Relaxed structures from a DFT study of an adlayer of acac on Ir(100)

They can include metastable forms and reference structures, such as a clean host or a free molecule. Learned potentials proposed many of the starting structures, and made any amorphous part.

A slab (C20H28Ir125O8), relaxed in rev-vdW-DF2 with the first 75 atoms held:
181
Lattice="13.643 0 0 0 13.643 0 0 0 27.5" pbc="T T F"
Ir 0 0 6
Ir 2.729 0 6
Ir 5.457 0 6
Ir 8.186 0 6
Ir 10.914 0 6
Ir 0 2.729 6
Ir 2.729 2.729 6
Ir 5.457 2.729 6
Ir 8.186 2.729 6
Ir 10.914 2.729 6
Ir 0 5.457 6
Ir 2.729 5.457 6
Ir 5.457 5.457 6
Ir 8.186 5.457 6
Ir 10.914 5.457 6
Ir 0 8.186 6
Ir 2.729 8.186 6
Ir 5.457 8.186 6
Ir 8.186 8.186 6
Ir 10.914 8.186 6
Ir 0 10.914 6
Ir 2.729 10.914 6
Ir 5.457 10.914 6
Ir 8.186 10.914 6
Ir 10.914 10.914 6
Ir 1.364 1.364 7.929
Ir 4.093 1.364 7.929
Ir 6.822 1.364 7.929
Ir 9.55 1.364 7.929
Ir 12.279 1.364 7.929
Ir 1.364 4.093 7.929
Ir 4.093 4.093 7.929
Ir 6.822 4.093 7.929
Ir 9.55 4.093 7.929
Ir 12.279 4.093 7.929
Ir 1.364 6.822 7.929
Ir 4.093 6.822 7.929
Ir 6.822 6.822 7.929
Ir 9.55 6.822 7.929
Ir 12.279 6.822 7.929
Ir 1.364 9.55 7.929
Ir 4.093 9.55 7.929
Ir 6.822 9.55 7.929
Ir 9.55 9.55 7.929
Ir 12.279 9.55 7.929
Ir 1.364 12.279 7.929
Ir 4.093 12.279 7.929
Ir 6.822 12.279 7.929
Ir 9.55 12.279 7.929
Ir 12.279 12.279 7.929
Ir 0 0 9.859
Ir 2.729 0 9.859
Ir 5.457 0 9.859
Ir 8.186 0 9.859
Ir 10.914 0 9.859
Ir 0 2.729 9.859
Ir 2.729 2.729 9.859
Ir 5.457 2.729 9.859
Ir 8.186 2.729 9.859
Ir 10.914 2.729 9.859
Ir 0 5.457 9.859
Ir 2.729 5.457 9.859
Ir 5.457 5.457 9.859
Ir 8.186 5.457 9.859
Ir 10.914 5.457 9.859
Ir 0 8.186 9.859
Ir 2.729 8.186 9.859
Ir 5.457 8.186 9.859
Ir 8.186 8.186 9.859
Ir 10.914 8.186 9.859
Ir 0 10.914 9.859
Ir 2.729 10.914 9.859
Ir 5.457 10.914 9.859
Ir 8.186 10.914 9.859
Ir 10.914 10.914 9.859
Ir 1.357 1.353 11.805
Ir 4.09 1.375 11.793
Ir 6.837 1.355 11.791
Ir 9.541 1.353 11.839
Ir 12.291 1.363 11.792
Ir 1.369 4.095 11.781
Ir 4.09 4.089 11.795
Ir 6.837 4.093 11.803
Ir 9.531 4.074 11.83
Ir 12.268 4.114 11.796
Ir 1.375 6.838 11.8
Ir 4.09 6.827 11.801
Ir 6.797 6.842 11.807
Ir 9.558 6.803 11.791
Ir 12.254 6.823 11.83
Ir 4.078 9.549 11.807
Ir 12.258 9.535 11.836
Ir 1.339 9.569 11.814
Ir 6.777 9.553 11.837
Ir 9.568 9.564 11.809
Ir 1.35 12.269 11.845
Ir 4.102 12.281 11.816
Ir 6.8 12.266 11.826
Ir 9.536 12.285 11.807
Ir 12.28 12.275 11.803
Ir 2.747 0.024 13.614
Ir 2.721 2.732 13.619
Ir 5.462 2.732 13.65
Ir 10.945 2.721 13.6
Ir 0.013 2.769 13.604
Ir 2.731 5.434 13.608
Ir 5.455 5.436 13.597
Ir 0.026 5.459 13.615
Ir 0.008 8.154 13.619
Ir 8.198 8.175 13.631
Ir 8.195 10.893 13.609
Ir 0.044 0.045 13.688
Ir 5.46 0.054 13.673
Ir 10.937 0.064 13.71
Ir 8.199 2.725 13.709
Ir 10.957 5.418 13.693
Ir 8.175 5.496 13.661
Ir 2.708 8.13 13.715
Ir 5.465 8.15 13.696
Ir 10.91 8.171 13.715
Ir 0.004 10.891 13.681
Ir 5.487 10.937 13.719
Ir 10.913 10.885 13.745
Ir 2.74 10.96 13.699
Ir 8.209 13.608 13.682
O 13.137 0.074 15.621
C 6.177 2.273 15.608
O 7.534 2.521 15.607
C 8.854 7.663 15.597
O 10.207 7.904 15.588
O 4.896 8.158 15.631
C 2.85 9.506 15.604
O 4.874 10.889 15.649
O 13.158 11.016 15.619
C 11.099 12.364 15.582
C 11.787 0.037 15.683
C 5.806 0.758 15.676
C 8.487 6.153 15.668
C 3.543 8.202 15.704
C 3.515 10.832 15.688
C 11.812 11.072 15.749
O 10.675 5.165 15.76
O 7.985 13.403 15.765
H 1.842 9.505 16.028
H 10.107 12.365 16.041
H 4.854 0.667 16.216
H 7.53 6.049 16.198
C 9.526 5.309 16.268
C 6.84 13.563 16.287
H 11.556 2.05 16.385
H 3.298 6.182 16.394
H 3.19 12.84 16.399
H 5.677 4.17 16.52
H 8.273 9.564 16.462
H 10.109 1.023 16.65
H 7.049 8.285 16.644
H 1.793 11.759 16.64
C 11.207 1.041 16.657
H 4.392 2.94 16.663
C 5.479 3.1 16.683
H 1.876 7.223 16.699
C 2.973 7.195 16.682
C 8.128 8.49 16.653
C 2.89 11.813 16.662
H 11.699 9.204 16.822
C 11.345 10.236 16.916
H 10.254 10.231 17.006
H 8.576 3.733 17.27
H 5.956 11.977 17.326
C 9.245 4.574 17.537
C 6.581 12.857 17.575
H 11.575 0.809 17.673
H 5.869 2.813 17.679
H 3.363 7.416 17.692
H 8.541 8.247 17.651
H 3.245 11.589 17.684
H 11.78 10.683 17.828
H 10.171 4.174 17.967
H 7.52 12.51 18.026
H 8.713 5.208 18.261
H 6.013 13.484 18.277

A slab (C25H35Ir125O10), relaxed in rev-vdW-DF2 with the first 75 atoms held:
195
Lattice="13.643 0 0 0 13.643 0 0 0 27.5" pbc="T T F"
Ir 0 0 6
Ir 2.729 0 6
Ir 5.457 0 6
Ir 8.186 0 6
Ir 10.914 0 6
Ir 0 2.729 6
Ir 2.729 2.729 6
Ir 5.457 2.729 6
Ir 8.186 2.729 6
Ir 10.914 2.729 6
Ir 0 5.457 6
Ir 2.729 5.457 6
Ir 5.457 5.457 6
Ir 8.186 5.457 6
Ir 10.914 5.457 6
Ir 0 8.186 6
Ir 2.729 8.186 6
Ir 5.457 8.186 6
Ir 8.186 8.186 6
Ir 10.914 8.186 6
Ir 0 10.914 6
Ir 2.729 10.914 6
Ir 5.457 10.914 6
Ir 8.186 10.914 6
Ir 10.914 10.914 6
Ir 1.364 1.364 7.929
Ir 4.093 1.364 7.929
Ir 6.822 1.364 7.929
Ir 9.55 1.364 7.929
Ir 12.279 1.364 7.929
Ir 1.364 4.093 7.929
Ir 4.093 4.093 7.929
Ir 6.822 4.093 7.929
Ir 9.55 4.093 7.929
Ir 12.279 4.093 7.929
Ir 1.364 6.822 7.929
Ir 4.093 6.822 7.929
Ir 6.822 6.822 7.929
Ir 9.55 6.822 7.929
Ir 12.279 6.822 7.929
Ir 1.364 9.55 7.929
Ir 4.093 9.55 7.929
Ir 6.822 9.55 7.929
Ir 9.55 9.55 7.929
Ir 12.279 9.55 7.929
Ir 1.364 12.279 7.929
Ir 4.093 12.279 7.929
Ir 6.822 12.279 7.929
Ir 9.55 12.279 7.929
Ir 12.279 12.279 7.929
Ir 0 0 9.859
Ir 2.729 0 9.859
Ir 5.457 0 9.859
Ir 8.186 0 9.859
Ir 10.914 0 9.859
Ir 0 2.729 9.859
Ir 2.729 2.729 9.859
Ir 5.457 2.729 9.859
Ir 8.186 2.729 9.859
Ir 10.914 2.729 9.859
Ir 0 5.457 9.859
Ir 2.729 5.457 9.859
Ir 5.457 5.457 9.859
Ir 8.186 5.457 9.859
Ir 10.914 5.457 9.859
Ir 0 8.186 9.859
Ir 2.729 8.186 9.859
Ir 5.457 8.186 9.859
Ir 8.186 8.186 9.859
Ir 10.914 8.186 9.859
Ir 0 10.914 9.859
Ir 2.729 10.914 9.859
Ir 5.457 10.914 9.859
Ir 8.186 10.914 9.859
Ir 10.914 10.914 9.859
Ir 6.834 1.349 11.79
Ir 1.349 1.358 11.817
Ir 4.08 1.383 11.798
Ir 9.54 1.35 11.833
Ir 12.297 1.366 11.8
Ir 1.375 4.085 11.786
Ir 4.067 4.099 11.825
Ir 6.836 4.093 11.799
Ir 9.529 4.075 11.822
Ir 12.263 4.119 11.793
Ir 1.378 6.829 11.801
Ir 4.07 6.81 11.83
Ir 6.801 6.842 11.795
Ir 9.559 6.805 11.791
Ir 12.251 6.828 11.826
Ir 4.096 9.536 11.79
Ir 12.26 9.541 11.83
Ir 1.342 9.578 11.803
Ir 6.79 9.558 11.825
Ir 9.569 9.562 11.81
Ir 1.33 12.284 11.831
Ir 4.109 12.285 11.803
Ir 6.798 12.264 11.835
Ir 9.532 12.287 11.81
Ir 12.272 12.273 11.804
Ir 5.487 2.735 13.649
Ir 10.935 2.721 13.591
Ir 5.475 5.44 13.599
Ir 0.027 5.473 13.65
Ir 0.019 8.174 13.609
Ir 8.202 8.179 13.645
Ir 2.756 10.919 13.639
Ir 8.196 10.89 13.611
Ir 2.746 13.629 13.598
Ir 0.044 0.041 13.702
Ir 5.449 0.05 13.685
Ir 10.931 0.061 13.702
Ir 2.756 2.697 13.683
Ir 8.208 2.721 13.701
Ir -0.001 2.794 13.666
Ir 10.939 5.418 13.681
Ir 2.751 5.454 13.704
Ir 8.174 5.498 13.663
Ir 2.714 8.239 13.675
Ir 5.479 8.153 13.685
Ir 10.924 8.17 13.707
Ir 0.016 10.897 13.686
Ir 5.472 10.908 13.715
Ir 10.91 10.877 13.75
Ir 8.203 13.604 13.684
O 13.088 0.065 15.639
C 6.21 2.299 15.61
O 7.576 2.502 15.601
C 0.745 5.027 15.605
O 2.111 5.23 15.601
C 8.889 7.666 15.598
O 10.249 7.873 15.581
C 3.442 10.467 15.606
O 4.806 10.678 15.611
O 13.151 11.012 15.621
C 11.07 12.325 15.57
C 11.734 0.013 15.674
C 5.786 0.807 15.687
C 0.331 3.519 15.665
C 8.486 6.162 15.671
C 3.028 8.97 15.679
O 2.478 2.455 15.762
O 10.653 5.135 15.759
O 5.18 7.907 15.76
C 11.807 11.05 15.752
O 7.948 13.405 15.77
H 10.075 12.312 16.022
H 4.823 0.738 16.211
H 13.018 3.46 16.202
H 7.526 6.081 16.199
H 2.065 8.899 16.203
C 1.35 2.671 16.291
C 9.5 5.29 16.263
C 4.024 8.069 16.258
C 6.777 13.537 16.253
H 11.405 2.013 16.396
H 5.807 4.225 16.499
H 0.334 6.939 16.517
H 8.358 9.573 16.477
H 2.998 12.387 16.487
H 10.015 0.922 16.642
H 1.663 11.21 16.63
C 11.111 0.984 16.658
H 4.47 3.056 16.686
C 5.561 3.167 16.682
H 12.645 5.762 16.688
C 0.092 5.878 16.687
H 7.141 8.299 16.726
C 8.218 8.502 16.683
C 2.755 11.328 16.66
H 11.708 9.182 16.829
C 11.36 10.217 16.93
H 10.272 10.216 17.044
H 5.802 11.881 17.097
H 8.556 3.686 17.224
H 3.062 6.446 17.169
H 0.466 1.147 17.424
C 9.203 4.535 17.517
C 3.707 7.287 17.49
C 6.445 12.712 17.452
C 1.096 2.034 17.619
H 11.476 0.759 17.678
H 5.96 2.876 17.673
H 0.491 5.58 17.676
H 8.678 8.261 17.66
H 3.126 11.038 17.663
H 11.817 10.665 17.831
H 4.623 6.878 17.935
H 7.356 12.289 17.893
H 10.127 4.141 17.962
H 2.038 1.706 18.077
H 8.649 5.151 18.239
H 3.146 7.887 18.221
H 5.874 13.286 18.196
H 0.542 2.705 18.291

A slab (C25H35Ir125O10), relaxed in rev-vdW-DF2 with the first 75 atoms held:
195
Lattice="13.643 0 0 0 13.643 0 0 0 27.5" pbc="T T F"
Ir 0 0 6
Ir 2.729 0 6
Ir 5.457 0 6
Ir 8.186 0 6
Ir 10.914 0 6
Ir 0 2.729 6
Ir 2.729 2.729 6
Ir 5.457 2.729 6
Ir 8.186 2.729 6
Ir 10.914 2.729 6
Ir 0 5.457 6
Ir 2.729 5.457 6
Ir 5.457 5.457 6
Ir 8.186 5.457 6
Ir 10.914 5.457 6
Ir 0 8.186 6
Ir 2.729 8.186 6
Ir 5.457 8.186 6
Ir 8.186 8.186 6
Ir 10.914 8.186 6
Ir 0 10.914 6
Ir 2.729 10.914 6
Ir 5.457 10.914 6
Ir 8.186 10.914 6
Ir 10.914 10.914 6
Ir 1.364 1.364 7.929
Ir 4.093 1.364 7.929
Ir 6.822 1.364 7.929
Ir 9.55 1.364 7.929
Ir 12.279 1.364 7.929
Ir 1.364 4.093 7.929
Ir 4.093 4.093 7.929
Ir 6.822 4.093 7.929
Ir 9.55 4.093 7.929
Ir 12.279 4.093 7.929
Ir 1.364 6.822 7.929
Ir 4.093 6.822 7.929
Ir 6.822 6.822 7.929
Ir 9.55 6.822 7.929
Ir 12.279 6.822 7.929
Ir 1.364 9.55 7.929
Ir 4.093 9.55 7.929
Ir 6.822 9.55 7.929
Ir 9.55 9.55 7.929
Ir 12.279 9.55 7.929
Ir 1.364 12.279 7.929
Ir 4.093 12.279 7.929
Ir 6.822 12.279 7.929
Ir 9.55 12.279 7.929
Ir 12.279 12.279 7.929
Ir 0 0 9.859
Ir 2.729 0 9.859
Ir 5.457 0 9.859
Ir 8.186 0 9.859
Ir 10.914 0 9.859
Ir 0 2.729 9.859
Ir 2.729 2.729 9.859
Ir 5.457 2.729 9.859
Ir 8.186 2.729 9.859
Ir 10.914 2.729 9.859
Ir 0 5.457 9.859
Ir 2.729 5.457 9.859
Ir 5.457 5.457 9.859
Ir 8.186 5.457 9.859
Ir 10.914 5.457 9.859
Ir 0 8.186 9.859
Ir 2.729 8.186 9.859
Ir 5.457 8.186 9.859
Ir 8.186 8.186 9.859
Ir 10.914 8.186 9.859
Ir 0 10.914 9.859
Ir 2.729 10.914 9.859
Ir 5.457 10.914 9.859
Ir 8.186 10.914 9.859
Ir 10.914 10.914 9.859
Ir 6.829 1.349 11.792
Ir 1.342 1.353 11.832
Ir 4.075 1.386 11.799
Ir 9.524 1.371 11.826
Ir 12.295 1.367 11.804
Ir 1.371 4.078 11.792
Ir 4.066 4.1 11.826
Ir 6.838 4.096 11.804
Ir 9.528 4.081 11.832
Ir 12.261 4.114 11.799
Ir 1.38 6.825 11.804
Ir 4.071 6.81 11.832
Ir 6.803 6.843 11.799
Ir 9.557 6.806 11.792
Ir 12.252 6.828 11.826
Ir 4.1 9.535 11.792
Ir 12.257 9.539 11.832
Ir 1.346 9.572 11.799
Ir 6.795 9.557 11.826
Ir 9.566 9.553 11.804
Ir 1.338 12.286 11.826
Ir 4.109 12.282 11.804
Ir 6.8 12.267 11.832
Ir 9.532 12.3 11.799
Ir 12.286 12.264 11.792
Ir 10.942 0.007 13.649
Ir 5.485 2.735 13.649
Ir 10.932 2.712 13.602
Ir 5.475 5.441 13.602
Ir 0.028 5.464 13.649
Ir 0.018 8.169 13.602
Ir 8.213 8.192 13.649
Ir 2.756 10.921 13.649
Ir 8.204 10.898 13.602
Ir 2.747 13.627 13.602
Ir 5.446 0.052 13.681
Ir 2.754 2.694 13.688
Ir 8.208 2.724 13.708
Ir 13.631 2.78 13.681
Ir 10.94 5.422 13.688
Ir 2.751 5.452 13.708
Ir 8.174 5.509 13.681
Ir 2.717 8.238 13.681
Ir 5.482 8.151 13.687
Ir 10.936 8.181 13.708
Ir 0.025 10.879 13.688
Ir 5.479 10.909 13.708
Ir 10.903 10.966 13.681
Ir 0.022 13.638 13.708
Ir 8.211 13.608 13.688
C 6.198 2.293 15.61
O 7.564 2.491 15.603
C 0.741 5.02 15.61
O 2.107 5.218 15.603
C 8.927 7.751 15.61
O 10.293 7.949 15.603
C 3.47 10.479 15.61
O 4.836 10.677 15.603
C 11.655 13.208 15.61
O 13.022 13.406 15.603
C 5.769 0.801 15.682
C 0.313 3.528 15.682
C 8.498 6.259 15.682
C 3.042 8.987 15.682
C 11.227 11.716 15.682
O 2.464 2.461 15.766
O 10.65 5.192 15.766
O 5.193 7.919 15.765
O 13.378 10.648 15.766
O 7.921 13.377 15.766
H 4.806 0.738 16.206
H 12.992 3.464 16.205
H 7.534 6.196 16.205
H 2.078 8.923 16.206
H 10.263 11.653 16.205
C 1.303 2.617 16.257
C 9.488 5.347 16.256
C 4.031 8.075 16.256
C 12.216 10.804 16.257
C 6.759 13.533 16.257
H 11.257 1.49 16.5
H 5.801 4.219 16.5
H 0.343 6.945 16.502
H 8.528 9.677 16.499
H 3.072 12.404 16.5
H 9.914 0.327 16.681
C 11.006 0.434 16.681
H 4.457 3.055 16.681
C 5.549 3.162 16.681
H 12.643 5.781 16.683
C 0.092 5.888 16.682
H 7.186 8.512 16.681
C 8.277 8.62 16.681
H 1.729 11.24 16.681
C 2.82 11.347 16.681
H 0.339 0.978 17.14
H 8.527 3.704 17.135
H 3.066 6.434 17.134
H 11.255 9.162 17.137
H 5.795 11.892 17.137
C 0.975 1.82 17.477
C 9.159 4.549 17.474
C 3.703 7.276 17.474
C 11.888 10.007 17.475
C 6.43 12.735 17.475
H 11.401 0.141 17.673
H 5.944 2.869 17.673
H 0.487 5.594 17.674
H 8.672 8.328 17.673
H 3.215 11.054 17.674
H 1.889 1.411 17.927
H 10.074 4.142 17.927
H 4.616 6.865 17.924
H 12.802 9.6 17.928
H 7.344 12.326 17.927
H 0.403 2.409 18.207
H 8.583 5.135 18.204
H 3.129 7.863 18.205
H 11.312 10.593 18.205
H 5.856 13.323 18.205

A slab (C25H35Ir125O10), relaxed in rev-vdW-DF2 with the first 75 atoms held:
195
Lattice="13.643 0 0 0 13.643 0 0 0 27.5" pbc="T T F"
Ir 0 0 6
Ir 2.729 0 6
Ir 5.457 0 6
Ir 8.186 0 6
Ir 10.914 0 6
Ir 0 2.729 6
Ir 2.729 2.729 6
Ir 5.457 2.729 6
Ir 8.186 2.729 6
Ir 10.914 2.729 6
Ir 0 5.457 6
Ir 2.729 5.457 6
Ir 5.457 5.457 6
Ir 8.186 5.457 6
Ir 10.914 5.457 6
Ir 0 8.186 6
Ir 2.729 8.186 6
Ir 5.457 8.186 6
Ir 8.186 8.186 6
Ir 10.914 8.186 6
Ir 0 10.914 6
Ir 2.729 10.914 6
Ir 5.457 10.914 6
Ir 8.186 10.914 6
Ir 10.914 10.914 6
Ir 1.364 1.364 7.929
Ir 4.093 1.364 7.929
Ir 6.822 1.364 7.929
Ir 9.55 1.364 7.929
Ir 12.279 1.364 7.929
Ir 1.364 4.093 7.929
Ir 4.093 4.093 7.929
Ir 6.822 4.093 7.929
Ir 9.55 4.093 7.929
Ir 12.279 4.093 7.929
Ir 1.364 6.822 7.929
Ir 4.093 6.822 7.929
Ir 6.822 6.822 7.929
Ir 9.55 6.822 7.929
Ir 12.279 6.822 7.929
Ir 1.364 9.55 7.929
Ir 4.093 9.55 7.929
Ir 6.822 9.55 7.929
Ir 9.55 9.55 7.929
Ir 12.279 9.55 7.929
Ir 1.364 12.279 7.929
Ir 4.093 12.279 7.929
Ir 6.822 12.279 7.929
Ir 9.55 12.279 7.929
Ir 12.279 12.279 7.929
Ir 0 0 9.859
Ir 2.729 0 9.859
Ir 5.457 0 9.859
Ir 8.186 0 9.859
Ir 10.914 0 9.859
Ir 0 2.729 9.859
Ir 2.729 2.729 9.859
Ir 5.457 2.729 9.859
Ir 8.186 2.729 9.859
Ir 10.914 2.729 9.859
Ir 0 5.457 9.859
Ir 2.729 5.457 9.859
Ir 5.457 5.457 9.859
Ir 8.186 5.457 9.859
Ir 10.914 5.457 9.859
Ir 0 8.186 9.859
Ir 2.729 8.186 9.859
Ir 5.457 8.186 9.859
Ir 8.186 8.186 9.859
Ir 10.914 8.186 9.859
Ir 0 10.914 9.859
Ir 2.729 10.914 9.859
Ir 5.457 10.914 9.859
Ir 8.186 10.914 9.859
Ir 10.914 10.914 9.859
Ir 1.342 1.353 11.823
Ir 4.076 1.381 11.796
Ir 6.832 1.35 11.791
Ir 9.537 1.359 11.836
Ir 12.29 1.366 11.81
Ir 1.37 4.082 11.791
Ir 4.064 4.098 11.822
Ir 6.834 4.094 11.799
Ir 9.531 4.083 11.834
Ir 12.257 4.12 11.806
Ir 1.383 6.824 11.803
Ir 4.075 6.81 11.829
Ir 6.819 6.841 11.81
Ir 9.547 6.808 11.815
Ir 12.269 6.809 11.798
Ir 4.105 9.535 11.789
Ir 6.814 9.543 11.835
Ir 1.35 9.573 11.806
Ir 9.558 9.555 11.803
Ir 12.284 9.56 11.788
Ir 1.326 12.279 11.84
Ir 4.108 12.283 11.801
Ir 6.797 12.263 11.831
Ir 9.53 12.294 11.805
Ir 12.272 12.279 11.802
Ir 5.474 2.73 13.647
Ir 10.932 2.727 13.605
Ir 5.47 5.439 13.598
Ir 0.003 8.167 13.595
Ir 10.95 8.189 13.593
Ir 2.757 10.916 13.64
Ir 8.196 10.902 13.602
Ir 2.746 13.626 13.599
Ir 0.035 0.024 13.712
Ir 5.449 0.047 13.679
Ir 10.93 0.043 13.701
Ir 2.753 2.695 13.683
Ir 8.207 2.725 13.707
Ir 13.633 2.79 13.673
Ir 0.022 5.469 13.656
Ir 2.754 5.451 13.704
Ir 8.161 5.471 13.691
Ir 10.927 5.476 13.696
Ir 5.473 8.15 13.684
Ir 2.719 8.235 13.677
Ir 8.226 8.216 13.682
Ir 0.015 10.876 13.695
Ir 5.47 10.909 13.714
Ir 10.9 10.864 13.713
Ir 8.203 13.61 13.681
C 6.166 2.277 15.61
O 7.527 2.518 15.608
C 0.749 5.017 15.608
O 2.116 5.215 15.6
C 3.448 10.472 15.607
O 4.81 10.697 15.613
O 13.092 10.871 15.633
C 11.05 12.227 15.604
O 13.083 13.598 15.643
C 5.778 0.773 15.685
C 0.326 3.514 15.674
C 3.05 8.972 15.682
C 11.738 10.921 15.699
C 11.723 13.548 15.682
O 2.468 2.441 15.76
O 10.651 5.249 15.8
C 8.24 5.598 15.806
O 5.221 7.94 15.771
O 8.219 8.036 15.765
O 7.96 13.418 15.769
H 10.043 12.232 16.028
H 4.817 0.68 16.209
H 13.014 3.458 16.212
H 7.442 4.978 16.248
H 2.087 8.89 16.206
C 1.335 2.646 16.285
C 9.528 5.01 16.315
C 4.052 8.075 16.254
C 6.789 13.53 16.255
H 11.437 1.91 16.393
C 8.085 6.973 16.403
H 11.479 8.897 16.37
H 5.604 4.178 16.496
H 0.35 6.93 16.525
H 2.979 12.388 16.488
H 1.657 11.195 16.627
H 10.026 0.845 16.657
C 11.124 0.89 16.666
H 4.409 2.889 16.744
C 5.483 3.102 16.698
H 12.666 5.749 16.719
C 0.113 5.87 16.7
H 10.062 9.946 16.683
C 11.16 9.91 16.669
C 2.748 11.325 16.66
H 8.967 3.166 17.131
H 3.082 6.423 17.113
H 5.834 11.873 17.117
H 0.452 1.072 17.35
C 9.482 4.081 17.483
C 3.719 7.26 17.462
C 6.476 12.709 17.462
C 1.066 1.962 17.586
H 11.491 0.663 17.685
H 5.946 2.863 17.675
H 0.529 5.572 17.682
H 11.551 10.118 17.682
H 3.119 11.039 17.664
H 10.492 3.836 17.834
H 4.629 6.844 17.912
C 7.789 7.107 17.87
H 7.395 12.295 17.896
H 2.004 1.629 18.049
H 7.372 8.1 18.075
H 7.095 6.323 18.205
H 3.145 7.84 18.2
H 5.909 13.283 18.208
H 0.492 2.602 18.272
H 8.872 4.486 18.305
H 8.724 6.991 18.446

A slab (C25H35Ir125O10), relaxed in rev-vdW-DF2 with the first 75 atoms held:
195
Lattice="13.643 0 0 0 13.643 0 0 0 27.5" pbc="T T F"
Ir 0 0 6
Ir 2.729 0 6
Ir 5.457 0 6
Ir 8.186 0 6
Ir 10.914 0 6
Ir 0 2.729 6
Ir 2.729 2.729 6
Ir 5.457 2.729 6
Ir 8.186 2.729 6
Ir 10.914 2.729 6
Ir 0 5.457 6
Ir 2.729 5.457 6
Ir 5.457 5.457 6
Ir 8.186 5.457 6
Ir 10.914 5.457 6
Ir 0 8.186 6
Ir 2.729 8.186 6
Ir 5.457 8.186 6
Ir 8.186 8.186 6
Ir 10.914 8.186 6
Ir 0 10.914 6
Ir 2.729 10.914 6
Ir 5.457 10.914 6
Ir 8.186 10.914 6
Ir 10.914 10.914 6
Ir 1.364 1.364 7.929
Ir 4.093 1.364 7.929
Ir 6.822 1.364 7.929
Ir 9.55 1.364 7.929
Ir 12.279 1.364 7.929
Ir 1.364 4.093 7.929
Ir 4.093 4.093 7.929
Ir 6.822 4.093 7.929
Ir 9.55 4.093 7.929
Ir 12.279 4.093 7.929
Ir 1.364 6.822 7.929
Ir 4.093 6.822 7.929
Ir 6.822 6.822 7.929
Ir 9.55 6.822 7.929
Ir 12.279 6.822 7.929
Ir 1.364 9.55 7.929
Ir 4.093 9.55 7.929
Ir 6.822 9.55 7.929
Ir 9.55 9.55 7.929
Ir 12.279 9.55 7.929
Ir 1.364 12.279 7.929
Ir 4.093 12.279 7.929
Ir 6.822 12.279 7.929
Ir 9.55 12.279 7.929
Ir 12.279 12.279 7.929
Ir 0 0 9.859
Ir 2.729 0 9.859
Ir 5.457 0 9.859
Ir 8.186 0 9.859
Ir 10.914 0 9.859
Ir 0 2.729 9.859
Ir 2.729 2.729 9.859
Ir 5.457 2.729 9.859
Ir 8.186 2.729 9.859
Ir 10.914 2.729 9.859
Ir 0 5.457 9.859
Ir 2.729 5.457 9.859
Ir 5.457 5.457 9.859
Ir 8.186 5.457 9.859
Ir 10.914 5.457 9.859
Ir 0 8.186 9.859
Ir 2.729 8.186 9.859
Ir 5.457 8.186 9.859
Ir 8.186 8.186 9.859
Ir 10.914 8.186 9.859
Ir 0 10.914 9.859
Ir 2.729 10.914 9.859
Ir 5.457 10.914 9.859
Ir 8.186 10.914 9.859
Ir 10.914 10.914 9.859
Ir 6.828 1.349 11.792
Ir 1.343 1.353 11.832
Ir 4.075 1.386 11.799
Ir 9.524 1.371 11.826
Ir 12.295 1.368 11.804
Ir 1.371 4.078 11.792
Ir 4.067 4.1 11.826
Ir 6.838 4.096 11.804
Ir 9.528 4.081 11.832
Ir 12.261 4.114 11.799
Ir 1.381 6.825 11.804
Ir 4.071 6.81 11.832
Ir 6.803 6.843 11.799
Ir 9.557 6.807 11.792
Ir 12.252 6.829 11.826
Ir 4.1 9.535 11.792
Ir 12.257 9.539 11.831
Ir 1.346 9.572 11.799
Ir 6.795 9.557 11.826
Ir 9.566 9.554 11.804
Ir 1.338 12.286 11.826
Ir 4.109 12.282 11.804
Ir 6.8 12.267 11.831
Ir 9.532 12.3 11.799
Ir 12.286 12.264 11.792
Ir 10.942 0.007 13.649
Ir 5.485 2.735 13.649
Ir 10.932 2.713 13.602
Ir 5.475 5.441 13.602
Ir 0.028 5.464 13.649
Ir 0.018 8.17 13.602
Ir 8.214 8.193 13.649
Ir 2.756 10.921 13.649
Ir 8.204 10.899 13.602
Ir 2.747 13.627 13.602
Ir 5.446 0.052 13.681
Ir 2.753 2.694 13.688
Ir 8.208 2.724 13.708
Ir 13.631 2.78 13.681
Ir 10.94 5.423 13.687
Ir 2.751 5.452 13.708
Ir 8.174 5.509 13.681
Ir 2.717 8.238 13.681
Ir 5.482 8.151 13.687
Ir 10.937 8.181 13.708
Ir 0.025 10.88 13.687
Ir 5.479 10.91 13.708
Ir 10.903 10.966 13.681
Ir 0.022 13.638 13.707
Ir 8.211 13.608 13.687
C 6.198 2.294 15.609
O 7.565 2.492 15.602
C 0.741 5.023 15.609
O 2.107 5.221 15.602
C 8.927 7.751 15.609
O 10.294 7.948 15.602
C 3.47 10.48 15.609
O 4.837 10.677 15.602
C 11.656 13.209 15.609
O 13.024 13.405 15.602
C 5.77 0.802 15.682
C 0.312 3.531 15.683
C 8.499 6.258 15.683
C 3.042 8.988 15.682
C 11.228 11.716 15.683
O 2.463 2.464 15.766
O 10.651 5.192 15.765
O 5.194 7.921 15.765
O 13.379 10.649 15.765
O 7.923 13.379 15.765
H 4.807 0.738 16.206
H 12.991 3.469 16.206
H 7.536 6.195 16.206
H 2.078 8.925 16.206
H 10.264 11.653 16.206
C 1.301 2.619 16.257
C 9.489 5.347 16.256
C 4.031 8.076 16.256
C 12.218 10.805 16.256
C 6.76 13.534 16.256
H 11.261 1.491 16.499
H 5.802 4.22 16.5
H 0.346 6.95 16.497
H 8.531 9.676 16.499
H 3.074 12.406 16.5
H 9.918 0.329 16.683
C 11.009 0.435 16.681
H 4.458 3.056 16.683
C 5.55 3.163 16.681
H 12.645 5.788 16.682
C 0.093 5.894 16.68
H 7.188 8.513 16.683
C 8.28 8.62 16.681
H 1.731 11.242 16.683
C 2.822 11.35 16.681
H 0.352 0.965 17.131
H 8.533 3.701 17.134
H 3.074 6.429 17.132
H 11.26 9.159 17.134
H 5.802 11.888 17.135
C 0.972 1.818 17.473
C 9.162 4.547 17.473
C 3.704 7.275 17.472
C 11.89 10.006 17.474
C 6.433 12.734 17.473
H 11.406 0.142 17.672
H 5.947 2.869 17.673
H 0.49 5.601 17.672
H 8.676 8.326 17.672
H 3.219 11.056 17.672
H 1.888 1.421 17.93
H 10.078 4.143 17.925
H 4.618 6.871 17.925
H 12.804 9.602 17.928
H 7.348 12.33 17.926
H 0.385 2.397 18.199
H 8.584 5.13 18.203
H 3.125 7.859 18.202
H 11.31 10.589 18.203
H 5.855 13.318 18.203
